Computed values

When the copper mercury indium sulfide Cu$_2$HgIn$_2$S$_5$ (C222$_1$, No. 20) is calculated with DFT (r2SCAN), the density is 5.40 g/cc, the energy above the lowest-energy combination of other phases is 7 meV per atom and the atomization energy per atom is 3.32 eV per atom.

We ran DFT (r2SCAN) on Pu2Ni2In (P4/mbm) and found that its density is 12.06 g/cc, its energy above the lowest-energy combination of other phases is 14 meV per atom, its atomization energy per atom is 3.98 eV per atom and its DOS at E$_F$ is 0.90 per eV per atom.

We ran DFT (r2SCAN) on CaGe(PO$_4$)$_2$ (C2/c, No. 15) and found that its density is 3.63 g/cc, its energy above the lowest-energy combination of other phases is -6 meV per atom and its atomization energy per atom is 5.48 eV per atom.

We ran DFT (r2SCAN) on the hafnium zirconium arsenide Hf$_2$ZrAs (Cmcm, No. 63) and found that its density is 10.67 g/cc, its energy above the lowest-energy combination of other phases is 2 meV per atom, its atomization energy per atom is 6.08 eV per atom and its DOS at E$_F$ is 0.56 per eV per atom.

We ran r²SCAN+rVV10 on the potassium sulfide K$_2$S (P6$_3$/mmc, No. 194) and found that its density is 2.21 g/cc, its energy above the lowest-energy combination of other phases is 41 meV per atom and its atomization energy per atom is 2.87 eV per atom. Measurements on K2S (Fm-3m) find a cohesive energy of 199.9 kcal/mol (experimental atomization energy per formula unit). Measurements on K2S (cubic, Fm-3m) find a density of 1.74 g/cm³ (298 K).

We ran r²SCAN+rVV10 on BaGa$_2$B$_2$O$_7$ (Cmcm, No. 63) and found that its density is 4.66 g/cc, its energy above the lowest-energy combination of other phases is 9 meV per atom and its atomization energy per atom is 6.02 eV per atom.

We ran DFT (r2SCAN) on the lithium barium cadmium arsenide Li$_2$Ba$_4$Cd$_3$As$_6$ (Cmcm, No. 63) and found that its density is 5.50 g/cc, its energy above the lowest-energy combination of other phases is -17 meV per atom and its atomization energy per atom is 3.14 eV per atom.

When Zr$_5$ZnPb$_3$ intermetallic (P6$_3$/mcm, No. 193) is calculated with DFT (r2SCAN), the density is 9.57 g/cc, the energy above the lowest-energy combination of other phases is -62 meV per atom, the atomization energy per atom is 4.70 eV per atom and the DOS at E$_F$ is 0.62 per eV per atom.

We ran DFT (r2SCAN) on the calcium gadolinium telluride CaGd$_2$Te$_4$ (P2/m, No. 10) and found that its density is 5.78 g/cc, its energy above the lowest-energy combination of other phases is 14 meV per atom and its atomization energy per atom is 4.46 eV per atom.

We ran DFT (r2SCAN) on Tm4S3 (R-3m) and found that its density is 8.42 g/cc, its energy above the lowest-energy combination of other phases is 23 meV per atom and its DOS at E$_F$ is 0.36 per eV per atom.

We ran r²SCAN+rVV10 on Li$_2$CdSiTe$_4$ (I$\bar{4}$2m, No. 121) and found that its density is 4.61 g/cc, its energy above the lowest-energy combination of other phases is 10 meV per atom and its atomization energy per atom is 3.03 eV per atom.

When the neodymium aluminum selenide Nd$_5$AlSe$_4$ (I4/m, No. 87) is calculated with r²SCAN+rVV10, the density is 6.49 g/cc, the energy above the lowest-energy combination of other phases is 1 meV per atom and the DOS at E$_F$ is 0.34 per eV per atom.

We ran r²SCAN+rVV10 on Cu2Cd3P10 (R3m) and found that its density is 4.49 g/cc, its energy above the lowest-energy combination of other phases is -8 meV per atom and its atomization energy per atom is 3.36 eV per atom.

When Sr2CuSi (R3m) is calculated with DFT (r2SCAN), the density is 3.49 g/cc, the energy above the lowest-energy combination of other phases is 4 meV per atom, the atomization energy per atom is 3.39 eV per atom and the DOS at E$_F$ is 0.70 per eV per atom.

We ran r²SCAN+rVV10 on CuAlP2Se6 (P312) and found that its density is 4.64 g/cc, its energy above the lowest-energy combination of other phases is 9 meV per atom and its atomization energy per atom is 3.47 eV per atom.

We ran r²SCAN+rVV10 on Cu$_2$ZnSiTeS$_3$ (Cm, No. 8) and found that its density is 4.71 g/cc, its energy above the lowest-energy combination of other phases is 48 meV per atom and its atomization energy per atom is 3.83 eV per atom.

We ran DFT (r2SCAN) on Th$_2$Cu$_2$Sn intermetallic (Cmmm, No. 65) and found that its density is 10.27 g/cc, its energy above the lowest-energy combination of other phases is 5 meV per atom, its atomization energy per atom is 4.98 eV per atom and its DOS at E$_F$ is 0.80 per eV per atom.

We ran r²SCAN0 on Ca2BNF12 (R-3m) (no spin) and found that its density is 2.42 g/cc.

We ran DFT (r2SCAN) on the platinum silicide Pt$_2$Si (I4/mmm, No. 139) and found that its density is 14.99 g/cc, its atomization energy per atom is 6.11 eV per atom and its DOS at E$_F$ is 0.23 per eV per atom. In the lab, Pt2Si (I4/mmm) shows a density of 15.196 g/cm³ (α, ZrH2 type, at 34 at.% Si, X-ray density).

We ran DFT (r2SCAN) on EuBN (Cmcm, No. 63) and found that its density is 7.40 g/cc, its energy above the lowest-energy combination of other phases is 18 meV per atom, its atomization energy per atom is 5.47 eV per atom and its DOS at E$_F$ is 0.56 per eV per atom.

We ran r²SCAN+rVV10 on La$_3$Si$_2$O (Cmmm, No. 65) and found that its density is 5.87 g/cc, its energy above the lowest-energy combination of other phases is 146 meV per atom, its atomization energy per atom is 5.66 eV per atom and its DOS at E$_F$ is 0.58 per eV per atom.

We ran r²SCAN+U on the gallium molybdenum oxide GaMoO$_3$ (C2/c, No. 15) and found that its density is 5.46 g/cc and its energy above the lowest-energy combination of other phases is 92 meV per atom.

We ran r²SCAN+rVV10 on Ba$_3$H$_5$I (Cmcm, No. 63) and found that its density is 4.67 g/cc, its energy above the lowest-energy combination of other phases is 11 meV per atom and its atomization energy per atom is 3.13 eV per atom.

We ran r²SCAN+U on CaMgFe2Ti2(PO4)6 (R3) and found that its density is 3.12 g/cc and its energy above the lowest-energy combination of other phases is 13 meV per atom.